Relaxed structures from a DFT study of Be on Ga's site at the threading edge (a-type) dislocation in GaN (P63mc)

They can include metastable forms and reference structures, such as a clean host or a free molecule. Learned potentials proposed many of the starting structures, and made any amorphous part.

The defect in the dipole's cell (BeGa339N340, charge -1), relaxed in r2SCAN:
680
Lattice="27.1054 0 -0.0001 1.511 27.6512 -0.0001 0 0 10.3674" pbc="T T T"
Ga 19.521 1.549 0.001
Ga 16.193 1.606 0.002
Ga 22.858 1.6 0
Ga 12.828 1.759 0.004
Ga 26.246 1.752 0.001
Ga 2.554 1.931 0.001
Ga 9.432 1.939 0.003
Ga 5.997 2.116 -0.001
Ga 17.883 4.291 0.001
Ga 21.162 4.281 0
Ga 14.596 4.382 0
Ga 4.121 4.733 0.003
Ga 7.869 4.748 0.005
Ga 19.522 7.017 0.001
Ga 22.719 7.04 -0.001
Ga 16.336 7.077 0.001
Ga 13.169 7.209 0
Ga 10.044 7.398 0.001
Ga 17.975 9.814 0.004
Ga 21.073 9.782 0.002
Ga 14.913 9.948 0.005
Ga 24.162 9.86 0.001
Ga 11.896 10.131 0.005
Ga 27.191 10.051 0.001
Ga 8.969 10.415 0
Ga 19.519 12.557 0.002
Ga 22.574 12.581 -0.001
Ga 16.5 12.704 0.004
Ga 13.503 12.899 0.005
Ga 10.527 13.124 0.005
Ga 4.449 13.267 0.001
Ga 7.513 13.286 0.003
Ga 18.059 15.441 0
Ga 15.083 15.669 0.006
Ga 12.083 15.864 0.008
Ga 2.889 15.976 0.001
Ga 9.047 16.015 0.007
Ga 5.966 16.056 0.004
Ga 19.658 18.135 0.043
Ga 16.744 18.421 0.01
Ga 13.71 18.604 0.01
Ga 1.261 18.685 0
Ga 10.628 18.746 0.008
Ga 4.372 18.796 0.003
Ga 7.506 18.815 0.005
Ga 15.602 21.277 0.008
Ga 12.352 21.442 0.006
Ga 9.122 21.538 0.004
Ga 5.89 21.555 0.001
Ga 21.034 23.686 0.007
Ga 17.55 23.867 0.016
Ga 24.537 23.907 0.001
Ga 14.159 24.065 0.006
Ga 4.194 24.239 -0.001
Ga 10.816 24.22 0.003
Ga 7.508 24.28 0.002
Ga 19.351 26.482 0.003
Ga 22.718 26.488 0
Ga 15.954 26.645 0.007
Ga 26.135 26.661 0.001
Ga 2.439 26.838 0.001
Ga 12.563 26.829 0.005
Ga 5.835 26.988 0.001
Ga 9.18 26.985 0.002
Ga 18.923 21.069 0.089
N 17.977 9.822 1.949
N 21.076 9.787 1.946
N 24.167 9.868 1.945
N 27.208 10.059 1.944
N 3.034 10.377 1.927
N 8.942 10.416 1.93
N 5.987 10.649 1.905
N 19.525 12.573 1.938
N 22.567 12.6 1.934
N 16.504 12.714 1.945
N 25.577 12.786 1.937
N 13.507 12.915 1.95
N 1.433 13.07 1.937
N 10.531 13.135 1.944
N 4.436 13.294 1.933
N 7.525 13.313 1.935
N 21.025 15.331 1.915
N 18.05 15.45 1.932
N 24.013 15.492 1.922
N 15.08 15.684 1.949
N 26.97 15.786 1.935
N 12.086 15.879 1.949
N 2.883 15.991 1.94
N 9.056 16.031 1.946
N 5.967 16.069 1.943
N 22.461 18.179 1.884
N 16.683 18.436 1.942
N 25.356 18.501 1.924
N 1.278 18.695 1.939
N 4.379 18.8 1.946
N 23.435 21.171 1.913
N 26.561 21.334 1.944
N 19.521 1.531 1.967
N 16.195 1.585 1.969
N 22.858 1.576 1.966
N 12.825 1.738 1.969
N 26.251 1.727 1.966
N 2.56 1.908 1.969
N 9.426 1.92 1.971
N 5.997 2.084 1.977
N 17.882 4.279 1.963
N 21.165 4.266 1.962
N 24.473 4.338 1.963
N 14.589 4.37 1.965
N 0.73 4.496 1.966
N 11.246 4.53 1.969
N 4.168 4.706 1.975
N 7.82 4.722 1.977
N 19.524 7.013 1.956
N 22.733 7.035 1.956
N 16.323 7.076 1.958
N 25.954 7.149 1.956
N 13.122 7.212 1.96
N 2.091 7.362 1.955
N 9.893 7.409 1.958
N 5.211 7.795 1.955
N 6.78 7.805 1.956
N 14.906 9.958 1.952
N 11.877 10.144 1.951
N 19.57 18.234 1.953
N 13.684 18.619 1.952
N 7.508 18.82 1.95
N 10.622 18.756 1.952
N 18.708 21.031 2.006
N 15.518 21.287 1.957
N 12.326 21.441 1.959
N 2.671 21.48 1.951
N 5.897 21.548 1.955
N 9.117 21.534 1.958
N 21.042 23.64 1.981
N 17.542 23.841 1.978
N 24.557 23.901 1.963
N 14.148 24.051 1.968
N 27.952 24.078 1.958
N 4.197 24.22 1.961
N 10.814 24.205 1.965
N 7.509 24.265 1.963
N 19.354 26.456 1.973
N 22.715 26.462 1.971
N 15.954 26.62 1.972
N 26.141 26.637 1.965
N 2.442 26.812 1.964
N 12.561 26.807 1.969
N 5.832 26.964 1.968
N 9.183 26.963 1.97
Ga 21.897 20.061 2.371
Ga 17.852 0.663 2.594
Ga 21.192 0.667 2.592
Ga 14.481 0.81 2.596
Ga 24.584 0.821 2.593
Ga 0.886 0.997 2.595
Ga 11.092 0.994 2.597
Ga 4.308 1.167 2.593
Ga 7.684 1.167 2.594
Ga 16.22 3.433 2.595
Ga 19.521 3.378 2.594
Ga 22.83 3.422 2.593
Ga 12.887 3.58 2.596
Ga 26.184 3.564 2.594
Ga 2.482 3.749 2.599
Ga 9.503 3.763 2.6
Ga 5.996 3.962 2.6
Ga 17.909 6.123 2.595
Ga 21.135 6.109 2.594
Ga 14.688 6.215 2.596
Ga 24.372 6.179 2.593
Ga 0.526 6.334 2.593
Ga 11.452 6.373 2.595
Ga 3.816 6.531 2.595
Ga 8.176 6.55 2.597
Ga 16.403 8.92 2.598
Ga 19.52 8.855 2.596
Ga 22.648 8.876 2.595
Ga 25.753 8.988 2.596
Ga 13.326 9.058 2.6
Ga 1.696 9.19 2.598
Ga 10.292 9.244 2.601
Ga 4.609 9.553 2.593
Ga 7.377 9.569 2.594
Ga 21.055 11.621 2.592
Ga 17.981 11.659 2.596
Ga 24.123 11.706 2.591
Ga 14.949 11.805 2.598
Ga 27.144 11.905 2.591
Ga 11.947 11.997 2.598
Ga 3.003 12.2 2.593
Ga 8.972 12.24 2.597
Ga 5.985 12.407 2.595
Ga 19.514 14.4 2.589
Ga 22.559 14.429 2.582
Ga 16.508 14.555 2.594
Ga 25.567 14.624 2.584
Ga 13.526 14.766 2.597
Ga 1.429 14.903 2.59
Ga 10.529 14.969 2.598
Ga 4.441 15.1 2.595
Ga 7.505 15.12 2.598
Ga 21.015 17.158 2.561
Ga 18.084 17.284 2.581
Ga 23.97 17.328 2.567
Ga 15.137 17.532 2.599
Ga 26.918 17.625 2.584
Ga 12.118 17.719 2.598
Ga 2.851 17.815 2.592
Ga 5.948 17.891 2.595
Ga 9.052 17.856 2.597
Be 19.782 19.846 2.569
Ga 17.04 20.252 2.586
Ga 25.025 20.31 2.57
Ga 13.882 20.449 2.591
Ga 28.202 20.518 2.582
Ga 4.3 20.628 2.589
Ga 7.504 20.649 2.593
Ga 10.7 20.586 2.593
Ga 19.209 22.811 2.602
Ga 22.894 22.913 2.578
Ga 15.785 23.101 2.592
Ga 26.305 23.148 2.579
Ga 2.555 23.308 2.586
Ga 12.445 23.272 2.592
Ga 5.863 23.381 2.59
Ga 9.149 23.368 2.592
Ga 21.032 25.53 2.59
Ga 17.618 25.68 2.594
Ga 24.469 25.724 2.59
Ga 14.218 25.882 2.595
Ga 27.881 25.906 2.59
Ga 10.844 26.045 2.594
Ga 4.165 26.058 2.591
Ga 7.508 26.107 2.592
N 20.195 19.846 4.407
N 17.913 6.127 4.549
N 21.128 6.115 4.548
N 14.711 6.215 4.549
N 24.348 6.183 4.546
N 0.446 6.324 4.543
N 11.535 6.361 4.546
N 3.56 6.489 4.525
N 8.437 6.507 4.527
N 19.516 8.845 4.541
N 16.403 8.906 4.542
N 22.642 8.866 4.539
N 13.342 9.04 4.542
N 25.739 8.972 4.536
N 1.659 9.169 4.534
N 10.332 9.22 4.538
N 4.537 9.538 4.506
N 7.452 9.553 4.507
N 17.968 11.634 4.535
N 21.054 11.599 4.531
N 24.136 11.679 4.529
N 14.938 11.783 4.54
N 27.153 11.885 4.532
N 11.941 11.975 4.542
N 3 12.193 4.525
N 8.977 12.232 4.53
N 5.987 12.37 4.516
N 19.496 14.353 4.521
N 22.581 14.378 4.514
N 16.492 14.528 4.534
N 25.582 14.604 4.523
N 13.515 14.744 4.542
N 1.439 14.89 4.529
N 10.521 14.956 4.539
N 4.449 15.082 4.53
N 7.498 15.102 4.533
N 21.027 17.018 4.476
N 18.072 17.242 4.513
N 23.975 17.298 4.497
N 15.143 17.514 4.544
N 26.912 17.613 4.527
N 12.117 17.706 4.545
N 2.851 17.806 4.535
N 9.047 17.846 4.543
N 5.945 17.884 4.539
N 21.776 19.875 4.474
N 24.92 20.306 4.53
N 28.17 20.521 4.541
N 4.29 20.633 4.545
N 7.501 20.654 4.548
N 26.293 23.17 4.549
N 17.848 0.694 4.562
N 21.197 0.697 4.56
N 14.476 0.842 4.56
N 24.585 0.851 4.557
N 0.886 1.028 4.559
N 11.09 1.022 4.562
N 4.313 1.202 4.564
N 7.678 1.2 4.566
N 19.52 3.396 4.556
N 22.829 3.442 4.555
N 16.219 3.451 4.557
N 12.892 3.597 4.558
N 26.177 3.584 4.555
N 2.469 3.764 4.563
N 9.515 3.775 4.565
N 5.997 4.023 4.577
N 17.121 20.242 4.55
N 13.906 20.448 4.553
N 10.704 20.588 4.551
N 19.22 22.93 4.572
N 22.856 22.963 4.554
N 15.791 23.123 4.563
N 2.552 23.329 4.55
N 12.444 23.289 4.558
N 5.862 23.399 4.552
N 9.147 23.384 4.555
N 21.033 25.577 4.568
N 17.611 25.727 4.563
N 24.467 25.755 4.558
N 14.214 25.912 4.561
N 27.881 25.938 4.555
N 4.169 26.089 4.557
N 7.507 26.131 4.558
N 10.837 26.073 4.561
Ga 4.883 7.714 5.09
Ga 7.11 7.728 5.091
Ga 19.64 18.12 5.144
Ga 22.392 18.143 5.141
Ga 23.164 21.118 5.141
Ga 19.521 1.55 5.184
Ga 16.193 1.606 5.186
Ga 22.858 1.6 5.184
Ga 12.827 1.76 5.186
Ga 26.245 1.752 5.184
Ga 2.554 1.931 5.185
Ga 9.432 1.94 5.186
Ga 5.997 2.116 5.183
Ga 17.883 4.291 5.184
Ga 21.162 4.281 5.184
Ga 14.595 4.382 5.184
Ga 24.464 4.354 5.182
Ga 0.709 4.509 5.18
Ga 11.267 4.54 5.181
Ga 4.12 4.733 5.187
Ga 7.869 4.748 5.188
Ga 19.522 7.017 5.184
Ga 22.719 7.04 5.183
Ga 16.335 7.077 5.185
Ga 13.169 7.209 5.183
Ga 25.908 7.15 5.181
Ga 1.944 7.354 5.182
Ga 10.044 7.398 5.184
Ga 17.974 9.813 5.187
Ga 21.073 9.781 5.185
Ga 14.912 9.947 5.188
Ga 24.162 9.86 5.184
Ga 11.896 10.13 5.189
Ga 27.191 10.051 5.184
Ga 3.01 10.377 5.181
Ga 8.968 10.414 5.184
Ga 5.989 10.574 5.171
Ga 19.518 12.555 5.185
Ga 22.575 12.579 5.181
Ga 16.498 12.701 5.187
Ga 25.581 12.777 5.18
Ga 13.502 12.898 5.189
Ga 1.438 13.062 5.182
Ga 10.527 13.124 5.189
Ga 4.448 13.267 5.185
Ga 7.513 13.286 5.187
Ga 21.032 15.277 5.175
Ga 18.053 15.435 5.184
Ga 24.006 15.485 5.169
Ga 15.081 15.667 5.188
Ga 26.97 15.774 5.178
Ga 12.082 15.864 5.191
Ga 2.888 15.976 5.185
Ga 9.046 16.015 5.191
Ga 5.965 16.056 5.188
Ga 16.735 18.418 5.194
Ga 25.308 18.484 5.172
Ga 13.704 18.605 5.193
Ga 1.258 18.685 5.181
Ga 10.625 18.746 5.192
Ga 4.37 18.796 5.186
Ga 7.504 18.815 5.189
Ga 18.869 21.079 5.15
Ga 15.588 21.277 5.188
Ga 26.478 21.328 5.17
Ga 12.347 21.443 5.188
Ga 2.644 21.486 5.18
Ga 9.12 21.538 5.187
Ga 5.888 21.555 5.185
Ga 21.029 23.687 5.187
Ga 17.548 23.875 5.192
Ga 24.533 23.905 5.181
Ga 14.157 24.066 5.188
Ga 27.939 24.095 5.18
Ga 4.193 24.238 5.183
Ga 10.815 24.221 5.187
Ga 7.507 24.28 5.185
Ga 19.35 26.483 5.185
Ga 22.717 26.488 5.182
Ga 15.953 26.647 5.188
Ga 26.135 26.66 5.184
Ga 2.439 26.837 5.184
Ga 12.562 26.829 5.188
Ga 5.834 26.988 5.184
Ga 9.18 26.986 5.186
N 19.522 1.531 7.15
N 22.858 1.576 7.15
N 26.251 1.727 7.149
N 17.882 4.279 7.147
N 21.165 4.266 7.146
N 24.473 4.337 7.146
N 14.588 4.37 7.149
N 0.73 4.496 7.149
N 19.524 7.012 7.14
N 22.733 7.034 7.139
N 16.323 7.075 7.142
N 25.954 7.147 7.14
N 13.121 7.212 7.144
N 2.092 7.362 7.138
N 9.893 7.41 7.142
N 5.211 7.795 7.139
N 6.78 7.805 7.14
N 17.976 9.819 7.133
N 21.076 9.784 7.13
N 24.168 9.864 7.128
N 14.906 9.956 7.136
N 11.877 10.144 7.134
N 27.209 10.057 7.127
N 3.034 10.377 7.11
N 8.942 10.417 7.113
N 5.988 10.649 7.089
N 19.524 12.566 7.12
N 22.57 12.589 7.116
N 16.502 12.709 7.129
N 25.579 12.78 7.119
N 13.507 12.915 7.134
N 1.434 13.069 7.121
N 10.531 13.135 7.128
N 4.437 13.294 7.116
N 7.525 13.314 7.119
N 21.033 15.304 7.098
N 18.046 15.437 7.119
N 24.019 15.477 7.102
N 15.081 15.685 7.132
N 26.971 15.785 7.119
N 12.086 15.879 7.133
N 2.884 15.991 7.123
N 9.056 16.031 7.13
N 5.968 16.069 7.127
N 19.569 18.118 7.066
N 22.482 18.13 7.063
N 16.692 18.442 7.134
N 25.361 18.501 7.108
N 13.684 18.62 7.135
N 1.282 18.696 7.122
N 4.38 18.801 7.13
N 7.509 18.82 7.134
N 10.622 18.756 7.135
N 18.587 21.151 7.093
N 23.465 21.18 7.079
N 15.497 21.295 7.142
N 26.576 21.342 7.122
N 12.319 21.444 7.142
N 2.675 21.482 7.133
N 5.897 21.549 7.138
N 9.115 21.535 7.141
N 24.559 23.9 7.146
N 14.142 24.056 7.15
N 27.955 24.08 7.141
N 4.198 24.221 7.144
N 10.812 24.206 7.149
N 7.508 24.265 7.147
N 26.141 26.637 7.149
N 2.443 26.812 7.148
N 16.195 1.586 7.152
N 12.823 1.741 7.153
N 2.561 1.909 7.153
N 9.425 1.921 7.155
N 5.997 2.084 7.161
N 11.245 4.532 7.152
N 4.168 4.706 7.159
N 7.82 4.723 7.161
N 21.032 23.636 7.166
N 17.521 23.876 7.161
N 19.353 26.458 7.157
N 22.715 26.461 7.154
N 15.947 26.63 7.154
N 12.559 26.809 7.152
N 5.832 26.965 7.152
N 9.183 26.964 7.153
Ga 22.139 19.956 7.639
Ga 21.028 17.109 7.749
Ga 19.914 19.937 7.663
Ga 17.853 0.666 7.778
Ga 21.192 0.667 7.776
Ga 14.478 0.817 7.781
Ga 24.584 0.821 7.777
Ga 0.887 0.997 7.778
Ga 11.091 0.996 7.781
Ga 4.308 1.167 7.777
Ga 7.684 1.167 7.778
Ga 16.22 3.434 7.779
Ga 19.521 3.378 7.778
Ga 22.83 3.421 7.777
Ga 12.886 3.582 7.78
Ga 26.184 3.564 7.778
Ga 2.482 3.749 7.782
Ga 9.502 3.764 7.784
Ga 5.996 3.963 7.784
Ga 17.909 6.123 7.779
Ga 21.135 6.109 7.778
Ga 14.688 6.215 7.779
Ga 24.372 6.179 7.777
Ga 0.527 6.333 7.776
Ga 11.451 6.374 7.779
Ga 3.817 6.53 7.779
Ga 8.176 6.55 7.781
Ga 16.403 8.919 7.782
Ga 19.519 8.853 7.78
Ga 22.648 8.874 7.779
Ga 25.754 8.986 7.78
Ga 13.325 9.057 7.784
Ga 1.697 9.189 7.782
Ga 10.292 9.245 7.785
Ga 4.609 9.553 7.777
Ga 7.377 9.569 7.777
Ga 21.056 11.617 7.776
Ga 17.98 11.655 7.78
Ga 24.126 11.7 7.775
Ga 14.947 11.803 7.782
Ga 27.146 11.902 7.775
Ga 11.947 11.998 7.781
Ga 3.003 12.2 7.777
Ga 8.972 12.24 7.78
Ga 5.986 12.407 7.779
Ga 19.512 14.389 7.773
Ga 22.568 14.412 7.768
Ga 16.503 14.547 7.779
Ga 25.574 14.615 7.768
Ga 13.526 14.767 7.781
Ga 1.431 14.903 7.774
Ga 10.529 14.969 7.781
Ga 4.442 15.1 7.779
Ga 7.505 15.12 7.781
Ga 18.07 17.261 7.777
Ga 24.001 17.299 7.752
Ga 15.136 17.533 7.781
Ga 26.927 17.624 7.768
Ga 12.118 17.718 7.782
Ga 2.854 17.815 7.775
Ga 5.949 17.891 7.779
Ga 9.052 17.856 7.781
Ga 17 20.264 7.785
Ga 25.068 20.316 7.754
Ga 13.869 20.451 7.778
Ga 28.212 20.519 7.766
Ga 4.302 20.628 7.773
Ga 7.504 20.649 7.776
Ga 10.697 20.586 7.778
Ga 19.165 22.883 7.789
Ga 22.903 22.922 7.764
Ga 15.774 23.111 7.776
Ga 26.311 23.153 7.763
Ga 2.557 23.309 7.77
Ga 12.442 23.274 7.776
Ga 5.863 23.382 7.774
Ga 9.148 23.368 7.776
Ga 21.033 25.533 7.774
Ga 17.608 25.704 7.782
Ga 24.47 25.725 7.774
Ga 14.214 25.887 7.78
Ga 27.882 25.908 7.774
Ga 10.843 26.046 7.778
Ga 4.166 26.059 7.775
Ga 7.508 26.107 7.776
N 17.848 0.693 9.746
N 21.197 0.697 9.744
N 14.477 0.84 9.745
N 24.585 0.851 9.741
N 0.886 1.028 9.743
N 11.09 1.022 9.746
N 4.313 1.202 9.748
N 7.678 1.2 9.749
N 19.52 3.395 9.739
N 22.829 3.442 9.738
N 16.219 3.45 9.74
N 12.893 3.596 9.742
N 26.177 3.584 9.739
N 2.47 3.764 9.747
N 9.515 3.775 9.749
N 17.913 6.127 9.733
N 21.128 6.115 9.732
N 14.711 6.215 9.733
N 24.348 6.183 9.73
N 0.446 6.324 9.727
N 11.536 6.361 9.73
N 3.56 6.489 9.708
N 8.438 6.507 9.71
N 19.516 8.845 9.725
N 16.404 8.907 9.726
N 22.642 8.866 9.722
N 13.342 9.041 9.726
N 25.739 8.973 9.72
N 1.66 9.168 9.717
N 10.333 9.22 9.722
N 4.537 9.538 9.689
N 7.452 9.553 9.691
N 17.969 11.635 9.719
N 21.055 11.6 9.715
N 24.135 11.68 9.714
N 14.94 11.785 9.724
N 27.154 11.884 9.716
N 11.942 11.976 9.725
N 3.001 12.193 9.709
N 8.978 12.232 9.713
N 5.987 12.37 9.7
N 19.5 14.355 9.704
N 22.582 14.38 9.699
N 16.497 14.533 9.718
N 25.585 14.601 9.707
N 13.517 14.745 9.726
N 1.441 14.89 9.713
N 10.522 14.956 9.723
N 4.45 15.082 9.714
N 7.498 15.102 9.717
N 21.023 17.031 9.669
N 18.101 17.259 9.708
N 23.987 17.291 9.679
N 15.151 17.515 9.725
N 26.917 17.612 9.71
N 12.121 17.706 9.729
N 2.853 17.806 9.719
N 9.049 17.847 9.726
N 5.947 17.884 9.723
N 20.264 19.859 9.682
N 21.827 19.869 9.676
N 17.158 20.25 9.745
N 24.932 20.306 9.71
N 13.914 20.448 9.739
N 28.173 20.521 9.725
N 4.291 20.633 9.729
N 10.707 20.588 9.735
N 7.503 20.654 9.732
N 22.861 22.96 9.733
N 15.792 23.123 9.745
N 26.296 23.17 9.733
N 2.554 23.329 9.734
N 12.445 23.289 9.742
N 5.863 23.399 9.736
N 9.148 23.383 9.739
N 24.468 25.755 9.741
N 14.214 25.911 9.745
N 27.882 25.938 9.739
N 4.17 26.089 9.741
N 7.507 26.13 9.742
N 10.838 26.072 9.744
N 5.997 4.023 9.76
N 19.223 22.91 9.767
N 21.034 25.575 9.75
N 17.613 25.723 9.751
Ga 4.883 7.714 10.273
Ga 7.11 7.727 10.275
Ga 24.464 4.354 10.366
Ga 0.709 4.509 10.364
Ga 11.268 4.54 10.365
Ga 25.908 7.15 10.365
Ga 1.944 7.354 10.366
Ga 3.01 10.377 10.365
Ga 5.989 10.574 10.355
Ga 25.582 12.775 10.365
Ga 1.439 13.062 10.366
Ga 21.034 15.282 10.363
Ga 24.011 15.481 10.36
Ga 26.972 15.774 10.362
Ga 22.411 18.123 10.353
Ga 25.315 18.483 10.359
Ga 23.196 21.129 10.362
Ga 26.485 21.329 10.363
Ga 2.646 21.486 10.365
Ga 27.94 24.095 10.365
